Relaxed structures from a DFT study of the reaction O-H* + Zr(NMe2)4 → O-Zr(NMe2)3* + HNMe2 (first ligand exchange) on hydroxylated monoclinic HfO2(-111), with 2.3 terminal OH, 2.3 bridging OH and 2.3 H2O per nm²

They can include metastable forms and reference structures, such as a clean host or a free molecule. Learned potentials proposed many of the starting structures, and made any amorphous part.

A slab (C6H41Hf36N3O84Zr), relaxed in r2SCAN+rVV10 with the first 54 atoms held:
171
Lattice="11.8704 0 0 -4.9449 11.0328 0 0 0 30" pbc="T T F"
H 5.781 0.335 6.001
H 0.175 4.016 6.002
H 6.436 7.677 6
H 2.74 1.61 6.149
H 3.403 8.965 6.148
O 3.085 2.509 6.249
H 2.27 3.106 6.204
H 9.008 5.277 6.155
H 8.532 6.772 6.204
O 3.746 9.864 6.249
H 2.931 10.46 6.204
O -2.521 6.178 6.25
O 6.57 0.337 6.549
O 7.226 7.679 6.548
O 0.965 4.016 6.55
H 7.351 2.435 6.778
H 1.745 6.111 6.779
H -3.86 9.795 6.774
O 7.866 3.129 7.224
O 2.26 6.805 7.224
O -3.345 10.486 7.223
O 10.631 0.476 7.784
O 5.025 4.154 7.785
O -0.58 7.831 7.784
O 4.208 0.469 7.934
O -1.397 4.146 7.936
O 4.867 7.824 7.936
Hf 9.511 2.274 8.338
Hf 3.906 5.952 8.338
Hf -1.699 9.63 8.337
Hf 3.778 2.548 8.42
Hf -1.828 6.225 8.42
Hf 4.438 9.903 8.42
O 8.237 0.675 8.486
O 2.632 4.353 8.487
O -2.974 8.031 8.483
Hf 6.253 0.118 8.598
O 1.75 1.951 8.561
Hf 0.649 3.796 8.598
O 8.016 5.628 8.565
Hf 6.913 7.473 8.598
O 2.41 9.307 8.561
Hf 0.501 0.396 8.899
Hf 6.766 4.074 8.9
Hf 1.161 7.751 8.899
O 5.815 2.093 9.198
O 0.21 5.771 9.199
O 6.476 9.449 9.198
O -0.583 2.231 9.48
O 5.682 5.909 9.48
O 0.077 9.586 9.479
O 8.479 3.11 9.806
O 2.873 6.789 9.806
O -2.731 10.466 9.805
O 3.734 2.843 10.455
O -1.865 6.531 10.463
O 4.402 10.194 10.453
O 6.623 0.153 10.844
O 1.014 3.846 10.84
O 7.275 7.525 10.84
O 0.201 0.29 11.02
O 6.468 3.976 11.022
O 0.867 7.641 11.022
Hf 5.458 1.988 11.339
Hf -0.141 5.681 11.365
Hf 6.13 9.34 11.355
O 4.212 0.406 11.602
Hf -0.271 2.29 11.608
O -1.403 4.1 11.587
O 4.862 7.765 11.608
Hf 0.391 9.633 11.62
Hf 6.001 5.983 11.661
O 9.639 1.687 11.83
Hf 8.506 3.529 11.798
O 4.044 5.349 11.826
Hf 2.917 7.144 11.83
O -1.567 9.037 11.807
Hf -2.7 10.838 11.805
Hf 8.402 0.089 12.016
Hf 2.781 3.779 12.034
Hf -2.827 7.451 12.054
O 1.776 1.808 12.386
O 8.021 5.509 12.393
O 2.436 9.129 12.411
O 7.226 1.96 12.561
O 1.634 5.618 12.593
O -3.976 9.292 12.575
O 4.519 2.904 12.919
O -1.089 6.616 12.946
O 5.161 10.241 12.931
O -0.245 2.674 13.601
O 0.403 9.94 13.639
O 5.995 6.349 13.673
O 8.794 3.575 13.912
O -2.352 10.9 13.928
O 3.253 7.183 14.045
O 8.026 0.02 14.135
O 2.456 3.669 14.183
O -3.184 7.369 14.212
Hf 1.47 1.702 14.503
Hf 2.143 9.033 14.53
O 0.201 0.178 14.643
Hf 7.67 5.435 14.595
Hf 7.588 1.98 14.673
O 0.014 5.072 14.842
Hf -3.586 9.364 14.796
O 5.626 1.352 14.873
Hf 4.47 3.134 14.938
Hf 1.993 5.611 14.855
Hf 5.135 10.655 14.94
Hf -1.298 3.534 15.042
O 6.489 3.763 14.968
Hf -1.119 6.9 14.979
O 0.918 7.456 14.97
O 6.323 8.836 15.082
Hf -0.616 10.803 15.109
Hf 5.03 7.305 15.273
O -1.548 8.928 15.442
O 9.556 1.677 15.453
O 3.215 1.592 15.635
O 4.075 5.179 15.629
O 9.492 5.298 15.63
O 3.89 9.123 15.577
O 0.323 2.637 16.177
O 6.618 6.187 16.173
O 1.065 9.994 16.188
H 0.831 3.356 16.608
H 1.604 10.645 16.656
O -3.618 9.978 16.772
O 7.267 1.673 16.907
O 1.589 5.169 16.855
H 11.092 0.914 17.028
H 6.425 2.187 17.141
O 5.069 2.99 17.1
H 6.835 10.55 17.117
O 5.926 11.001 17.06
H 0.301 6.078 17.195
O -0.552 6.629 17.193
H 2.534 7.284 17.315
H -2.982 9.593 17.379
H 7.983 1.929 17.498
Zr 5.322 5.106 17.507
H 2.31 5.183 17.512
N 4.647 7.244 17.55
H 4.385 2.519 17.589
H -1.228 6.068 17.592
H 8.311 6.191 17.912
H 6.646 7.854 17.924
H 3.244 8.781 17.9
C 3.314 7.69 17.959
H 2.717 2.997 18.167
H 5.425 9.11 18.177
C 5.638 8.045 18.292
H 9.089 4.732 18.565
C 8.271 5.463 18.723
N 6.981 4.816 18.754
N 3.794 4.646 18.958
H 3.078 7.386 18.984
C 2.957 3.475 19.123
H 5.614 7.821 19.367
H 1.986 3.73 19.575
H 7.732 3.054 19.673
H 8.489 5.974 19.675
H 3.415 2.718 19.787
H 5.979 3.31 19.829
C 6.945 3.82 19.805
C 3.86 5.346 20.229
H 4.551 6.191 20.182
H 2.88 5.731 20.551
H 7.115 4.264 20.798
H 4.22 4.681 21.031

A slab (C6H41Hf36N3O84Zr), relaxed in r2SCAN+rVV10 with the first 54 atoms held:
171
Lattice="11.8704 0 0 -4.9449 11.0328 0 0 0 30" pbc="T T F"
H 5.781 0.335 6.001
H 0.175 4.016 6.002
H 6.436 7.677 6
H 2.74 1.61 6.149
H 3.403 8.965 6.148
O 3.085 2.509 6.249
H 2.27 3.106 6.204
H 9.008 5.277 6.155
H 8.532 6.772 6.204
O 3.746 9.864 6.249
H 2.931 10.46 6.204
O -2.521 6.178 6.25
O 6.57 0.337 6.549
O 7.226 7.679 6.548
O 0.965 4.016 6.55
H 7.351 2.435 6.778
H 1.745 6.111 6.779
H -3.86 9.795 6.774
O 7.866 3.129 7.224
O 2.26 6.805 7.224
O -3.345 10.486 7.223
O 10.631 0.476 7.784
O 5.025 4.154 7.785
O -0.58 7.831 7.784
O 4.208 0.469 7.934
O -1.397 4.146 7.936
O 4.867 7.824 7.936
Hf 9.511 2.274 8.338
Hf 3.906 5.952 8.338
Hf -1.699 9.63 8.337
Hf 3.778 2.548 8.42
Hf -1.828 6.225 8.42
Hf 4.438 9.903 8.42
O 8.237 0.675 8.486
O 2.632 4.353 8.487
O -2.974 8.031 8.483
Hf 6.253 0.118 8.598
O 1.75 1.951 8.561
Hf 0.649 3.796 8.598
O 8.016 5.628 8.565
Hf 6.913 7.473 8.598
O 2.41 9.307 8.561
Hf 0.501 0.396 8.899
Hf 6.766 4.074 8.9
Hf 1.161 7.751 8.899
O 5.815 2.093 9.198
O 0.21 5.771 9.199
O 6.476 9.449 9.198
O -0.583 2.231 9.48
O 5.682 5.909 9.48
O 0.077 9.586 9.479
O 8.479 3.11 9.806
O 2.873 6.789 9.806
O -2.731 10.466 9.805
O 3.732 2.837 10.457
O -1.865 6.532 10.46
O 4.401 10.192 10.452
O 6.621 0.154 10.843
O 1.016 3.842 10.841
O 7.275 7.525 10.84
O 0.202 0.292 11.02
O 6.468 3.975 11.023
O 0.866 7.64 11.021
Hf 5.459 1.988 11.339
Hf -0.14 5.681 11.361
Hf 6.129 9.34 11.356
O 4.21 0.407 11.609
Hf -0.271 2.292 11.613
O -1.402 4.099 11.584
O 4.865 7.763 11.615
Hf 0.39 9.632 11.617
Hf 6.003 5.98 11.661
O 9.638 1.688 11.828
Hf 8.509 3.528 11.8
O 4.044 5.345 11.819
Hf 2.919 7.14 11.828
O -1.569 9.039 11.808
Hf -2.703 10.84 11.807
Hf 8.402 0.091 12.013
Hf 2.781 3.776 12.037
Hf -2.828 7.452 12.049
O 1.768 1.806 12.401
O 8.027 5.509 12.389
O 2.439 9.128 12.402
O 7.226 1.959 12.564
O 1.635 5.615 12.589
O -3.98 9.297 12.576
O 4.526 2.906 12.921
O -1.091 6.612 12.936
O 5.161 10.249 12.927
O -0.258 2.677 13.61
O 0.405 9.944 13.634
O 5.995 6.317 13.676
O 8.789 3.575 13.918
O -2.37 10.889 13.935
O 3.268 7.18 14.04
O 8.018 0.013 14.133
O 2.46 3.673 14.186
O -3.179 7.37 14.207
Hf 1.454 1.711 14.525
Hf 2.153 9.03 14.513
Hf 7.683 5.424 14.591
O 0.185 0.183 14.722
Hf 7.592 1.978 14.677
Hf 1.998 5.618 14.849
Hf -3.594 9.36 14.805
O 5.628 1.34 14.875
Hf 4.469 3.125 14.939
O 0.018 5.088 14.866
O 0.921 7.467 14.908
Hf 5.125 10.661 14.938
O 6.494 3.758 15.018
Hf -1.132 6.888 14.966
O 6.319 8.812 15.023
Hf -1.289 3.527 15.077
Hf -0.623 10.8 15.095
Hf 5.043 7.29 15.273
O 9.554 1.668 15.439
O -1.551 8.929 15.468
O 3.214 1.585 15.628
O 4.09 5.17 15.631
O -2.362 5.299 15.614
O 3.884 9.114 15.59
O 0.375 2.691 16.158
O 6.649 6.191 16.172
O 1.039 9.954 16.21
H 0.868 3.416 16.592
H 1.58 10.618 16.659
O -3.669 9.947 16.79
O 7.273 1.631 16.908
O 1.615 5.261 16.863
H 6.435 2.139 17.147
O 5.048 2.954 17.099
H 6.756 10.477 17.13
O 5.763 10.701 17.11
H 0.314 6.221 17.202
O -0.466 6.86 17.169
H -0.071 7.737 17.274
H 2.65 7.351 17.372
H -3.033 9.576 17.405
H 7.993 1.909 17.487
Zr 5.384 5.05 17.473
H 2.343 5.254 17.509
H 4.349 2.503 17.585
N 4.749 7.236 17.556
H 5.342 9.97 17.575
H 6.659 8.192 17.734
H 8.417 6.019 17.895
C 3.447 7.7 18.031
H 3.392 8.797 18.027
H 2.71 3.097 18.178
C 5.836 7.845 18.36
H 9.159 4.526 18.475
N 7.047 4.635 18.68
C 8.353 5.257 18.669
N 3.88 4.682 18.974
H 3.211 7.346 19.039
H 5.448 8.685 18.951
C 3.001 3.54 19.137
H 6.272 7.155 19.096
H 7.769 2.843 19.566
H 2.056 3.823 19.626
H 8.583 5.719 19.643
H 6.016 3.113 19.708
C 6.987 3.614 19.703
H 3.448 2.748 19.767
H 4.714 6.175 20.215
C 4.012 5.34 20.26
H 3.052 5.73 20.635
H 7.154 4.03 20.709
H 4.391 4.645 21.027

A slab (C6H41Hf36N3O84Zr), relaxed in r2SCAN+rVV10 with the first 54 atoms held:
171
Lattice="11.8704 0 0 -4.9449 11.0328 0 0 0 30" pbc="T T F"
H 5.781 0.335 6.001
H 0.175 4.016 6.002
H 6.436 7.677 6
H 2.74 1.61 6.149
H 3.403 8.965 6.148
O 3.085 2.509 6.249
H 2.27 3.106 6.204
H 9.008 5.277 6.155
O -2.521 6.178 6.25
H 8.532 6.772 6.204
O 3.746 9.864 6.249
H 2.93 10.46 6.204
O 6.57 0.337 6.549
O 7.226 7.679 6.548
O 0.964 4.016 6.55
H 7.351 2.435 6.778
H 1.745 6.111 6.779
H -3.86 9.795 6.774
O 7.866 3.129 7.224
O 2.26 6.805 7.224
O -3.345 10.486 7.223
O 10.631 0.476 7.784
O 5.026 4.154 7.785
O -0.58 7.831 7.784
O 4.208 0.469 7.934
O -1.398 4.146 7.936
O 4.867 7.824 7.936
Hf 9.511 2.274 8.338
Hf 3.906 5.952 8.338
Hf -1.699 9.63 8.337
Hf 3.778 2.548 8.42
Hf -1.828 6.225 8.42
Hf 4.438 9.903 8.42
O 8.237 0.675 8.486
O 2.632 4.353 8.487
O -2.974 8.031 8.483
Hf 6.253 0.118 8.598
O 1.75 1.951 8.561
Hf 0.649 3.796 8.598
O 8.016 5.628 8.565
Hf 6.913 7.473 8.598
O 2.41 9.307 8.561
Hf 0.501 0.396 8.9
Hf 6.766 4.074 8.9
Hf 1.161 7.751 8.899
O 5.815 2.093 9.198
O 0.21 5.771 9.199
O 6.476 9.449 9.198
O -0.583 2.231 9.48
O 5.682 5.909 9.48
O 0.077 9.586 9.479
O 8.479 3.11 9.806
O 2.873 6.789 9.806
O -2.731 10.466 9.805
O 3.738 2.857 10.46
O -1.858 6.529 10.459
O 4.401 10.208 10.451
O 6.619 0.161 10.831
O 1.016 3.856 10.849
O 7.283 7.513 10.84
O 0.204 0.305 11.027
O 6.468 3.969 11.021
O 0.865 7.639 11.025
Hf 5.46 1.997 11.352
Hf -0.142 5.672 11.365
Hf 6.126 9.351 11.352
O 4.205 0.418 11.588
O -1.404 4.086 11.579
Hf 5.996 5.97 11.607
O 4.86 7.77 11.587
Hf 0.397 9.647 11.611
Hf -0.268 2.314 11.667
Hf 8.521 3.481 11.816
O 4.031 5.367 11.815
Hf 2.903 7.164 11.811
O -1.557 9.036 11.828
Hf -2.704 10.857 11.801
O 9.658 1.679 11.851
Hf 8.392 0.092 12.025
Hf 2.783 3.782 12.045
Hf -2.806 7.453 12.032
O 1.766 1.828 12.384
O 8.039 5.478 12.381
O 2.434 9.156 12.388
O -3.973 9.304 12.548
O 7.235 1.934 12.56
O 1.614 5.614 12.629
O 4.509 2.932 12.934
O 5.161 10.258 12.924
O -1.086 6.539 12.961
O 6.011 6.327 13.614
O 0.425 10.018 13.61
O -0.211 2.755 13.699
O 3.237 7.227 13.947
O -2.372 10.931 13.916
O 8.849 3.527 13.964
O 2.446 3.702 14.214
O -3.181 7.391 14.154
O 3.087 11.019 14.164
Hf 1.482 1.716 14.519
Hf 7.753 5.384 14.479
Hf 2.134 9.065 14.523
O 0.222 0.131 14.769
Hf 7.608 1.958 14.757
O 6.519 3.823 14.847
Hf 2.028 5.669 14.817
O 0.873 7.493 14.776
Hf -3.623 9.348 14.752
O 5.617 1.427 14.852
O 6.271 8.766 14.886
Hf 4.494 3.223 14.961
Hf -1.142 7.005 14.994
Hf 5.125 10.577 14.95
Hf 5.008 7.194 15.09
Hf -0.605 10.887 15.068
Hf -1.311 3.489 15.289
O -1.584 9.032 15.421
O 9.626 1.586 15.455
O 0.113 5.106 15.469
O 4.043 5.297 15.481
O -2.35 5.359 15.475
O 3.245 1.632 15.631
O 3.883 8.984 15.627
O 0.446 2.468 16.187
O 6.676 6.343 16.181
O 1.039 10.033 16.171
H 7.186 7.073 16.582
H 1.559 10.747 16.59
O 7.249 1.587 16.798
O -3.928 9.035 16.809
H 0.842 2.776 17.027
O 1.982 6.02 16.96
H 6.069 2.564 17.132
O 5.288 3.215 17.122
O -0.85 7.044 17.112
O 5.851 10.57 17.113
H 11.161 0.429 17.198
H 5.69 4.092 17.198
H 6.653 9.956 17.15
H -3.129 9.028 17.344
H 8.029 1.575 17.358
H 3.018 3.817 17.369
H 2.831 5.862 17.382
H -0.613 7.921 17.429
N -1.573 3.786 17.618
H 8.164 3.935 17.737
H 9.005 5.481 17.657
Zr 0.16 5.282 17.833
H 9.604 1.827 18.095
C 9.066 4.475 18.062
H -0.536 2.067 18.303
H 2.953 2.382 18.369
C 10.368 2.551 18.405
C 2.772 3.466 18.366
N 1.408 3.801 18.706
H 3.496 3.908 19.07
H 9.034 4.527 19.158
H -2.047 6.971 19.328
H 10.21 2.748 19.471
N -0.117 6.201 19.673
H 1.077 2.128 19.973
C 1.105 3.227 20.008
C -1.224 7.063 20.035
H -0.92 8.123 20.069
H 0.148 3.584 20.388
H 1.825 5.767 20.364
H 1.878 3.499 20.742
C 0.94 6.33 20.66
H 1.237 7.383 20.78
H -1.608 6.814 21.035
H 0.621 5.972 21.651

A slab (C6H41Hf36N3O84Zr), relaxed in r2SCAN+rVV10 with the first 54 atoms held:
171
Lattice="11.8704 0 0 -4.9449 11.0328 0 0 0 30" pbc="T T F"
H 5.781 0.335 6.001
H 0.175 4.016 6.002
H 6.436 7.677 6
H 2.74 1.61 6.149
H 3.403 8.965 6.148
O 3.085 2.509 6.249
H 2.27 3.106 6.204
H 9.008 5.277 6.155
O -2.521 6.178 6.25
H 8.532 6.772 6.204
O 3.746 9.864 6.249
H 2.93 10.46 6.204
O 6.57 0.337 6.549
O 7.226 7.679 6.548
O 0.964 4.016 6.55
H 7.351 2.435 6.778
H 1.745 6.111 6.779
H -3.86 9.795 6.774
O 7.866 3.129 7.224
O 2.26 6.805 7.224
O -3.345 10.486 7.223
O 10.631 0.476 7.784
O 5.026 4.154 7.785
O -0.58 7.831 7.784
O 4.208 0.469 7.934
O -1.398 4.146 7.936
O 4.867 7.824 7.936
Hf 9.511 2.274 8.338
Hf 3.906 5.952 8.338
Hf -1.699 9.63 8.337
Hf 3.778 2.548 8.42
Hf -1.828 6.225 8.42
Hf 4.438 9.903 8.42
O 8.237 0.675 8.486
O 2.632 4.353 8.487
O -2.974 8.031 8.483
Hf 6.253 0.118 8.598
O 1.75 1.951 8.561
Hf 0.649 3.796 8.598
O 8.016 5.628 8.565
Hf 6.913 7.473 8.598
O 2.41 9.307 8.561
Hf 0.501 0.396 8.9
Hf 6.766 4.074 8.9
Hf 1.161 7.751 8.899
O 5.815 2.093 9.198
O 0.21 5.771 9.199
O 6.476 9.449 9.198
O -0.583 2.231 9.48
O 5.682 5.909 9.48
O 0.077 9.586 9.479
O 8.479 3.11 9.806
O 2.873 6.789 9.806
O -2.731 10.466 9.805
O -1.86 6.54 10.444
O 3.749 2.847 10.467
O 4.394 10.206 10.457
O 1.021 3.829 10.847
O 7.274 7.526 10.826
O 6.624 0.187 10.856
O 0.207 0.301 11.027
O 6.465 3.956 11.026
O 0.859 7.657 11.023
Hf -0.139 5.668 11.347
Hf 6.122 9.352 11.34
Hf 5.467 1.998 11.368
O 4.203 0.413 11.571
O -1.403 4.09 11.559
Hf 5.996 5.97 11.603
O 4.862 7.769 11.59
Hf -0.28 2.301 11.658
Hf 0.392 9.67 11.656
O 9.631 1.685 11.813
Hf 8.516 3.495 11.799
O 4.042 5.349 11.826
Hf 2.897 7.17 11.803
Hf -2.691 10.853 11.818
O -1.547 9.046 11.864
Hf 2.789 3.769 12.035
Hf -2.817 7.458 12.007
Hf 8.389 0.101 12.051
O 1.769 1.806 12.409
O 8.032 5.495 12.352
O 2.413 9.169 12.378
O 1.623 5.616 12.553
O -3.97 9.306 12.553
O 7.234 1.94 12.655
O -1.112 6.569 12.91
O 5.167 10.271 12.916
O 4.524 2.854 12.975
O 6.018 6.311 13.605
O -0.259 2.662 13.67
O 0.456 10.15 13.698
O 8.886 3.604 13.888
O 3.23 7.237 13.917
O -2.348 10.909 13.976
O -3.18 7.354 14.129
O 2.427 3.713 14.168
O 3.07 11.008 14.205
Hf 1.471 1.728 14.51
Hf 7.751 5.392 14.479
Hf 2.154 9.057 14.51
O 6.486 3.795 14.714
O 0.867 7.484 14.714
Hf -3.604 9.317 14.744
Hf 7.692 2.009 14.801
Hf 1.932 5.655 14.759
O 6.286 8.739 14.819
O 0.277 0.124 14.872
O -0.035 5.07 14.943
Hf -1.146 6.901 14.928
Hf 5.154 10.534 14.931
Hf 4.484 3.38 14.981
Hf 4.996 7.193 15.064
O 9.717 1.49 15.241
Hf -1.381 3.499 15.223
Hf -0.637 10.81 15.272
O 4.004 5.346 15.432
O -1.587 8.967 15.446
O 3.353 1.702 15.484
O -2.404 5.4 15.622
O 3.899 8.956 15.643
O 5.908 1.38 15.731
O 0.394 2.647 16.225
O 6.637 6.312 16.167
O 1.06 9.709 16.224
O 8.522 3.084 16.511
H 0.878 3.393 16.623
H 7.161 7.039 16.565
O 1.684 5.394 16.829
O 7.892 8.856 16.775
H 8.102 3.874 16.871
H 1.535 10.212 16.907
H 0.063 7.882 17.05
O 4.963 3.461 17.089
H 0.396 6.36 17.15
O -0.368 7.011 17.085
H 6.69 9.871 17.129
O 5.923 10.529 17.118
H 11.281 0.369 17.189
H 8.626 0.884 17.339
H 2.499 5.421 17.338
H -3.196 8.816 17.332
H 5.164 4.348 17.399
H 1.753 0.056 17.552
H 2.481 1.655 17.586
N 3.884 0.056 17.661
Zr 5.43 1.581 17.911
C 2.571 0.647 17.984
H 3.667 10.262 17.995
H -1.621 9.088 18.116
C 8.386 0.279 18.211
H 0.069 9.451 18.384
C -0.931 9.867 18.458
N 7.002 0.443 18.601
H 9.068 0.597 19.013
H 3.135 3.293 18.963
H 2.423 0.68 19.07
H -1.148 10.059 19.516
N 4.916 2.455 19.736
H 1.949 9.644 19.66
C 1.82 10.723 19.828
C 3.767 3.334 19.851
H 4.073 4.384 19.995
H 0.816 10.889 20.222
H 2.536 11.016 20.607
H 3.143 3.064 20.716
H 6.664 2.028 20.831
C 5.72 2.558 20.94
H 5.954 3.61 21.164
H 5.195 2.154 21.819
